First-principles data

orthorhombic CaLaGa2 [Amm2]
functional: DFT-r2SCAN
calculated band gap: 0.00 eV